DFT results

Within DD-PBE0 on HSE06 geometries, Lu on Hf's site next to Nb on Hf's site in monoclinic HfO2 (P21/c) (charge +1, spin 1/2, about C1 symmetry, nucleus: Hf with 7 O at 2.06 to 2.18 Å, 2.16 Å from the atom with the most spin) is found to have an integrated spin magnetization in the atom's Voronoi volume of -0.013 electrons.
Within PBEsol on HSE06 geometries, a carbon-for-oxygen substitution adjacent to a hafnium-for-zirconium substitution in m-ZrO2 (charge +3, spin 1/2, on the O site with 3 Zr at a mean 2.09 Å, about C1 symmetry, nucleus: Hf with 6 O at 2.03 to 2.30 Å and 1 C at 2.46 Å, part of the defect, 2.46 Å from the atom with the most spin) is found to have an integrated spin magnetization in the atom's Voronoi volume of 0.054 electrons.